* Fe3 Ni3 Pt2 in P-4m2, tetragonal: GGA-PBE a 3.695 Å, length of lattice vector c 7.396 Å
* O2 Si1 in P1, triclinic, silver atom occupying a silicon lattice site (site 4 of 4), 1 in 8: GGA-PBE a 5.194 Å, lattice parameter b 7.002 Å, length of lattice vector c 7.003 Å, mean distance between the dopant and its 4 nearest neighbours 2.036 Å, atomic volume change ΔΩ/Ω0 -2.254 %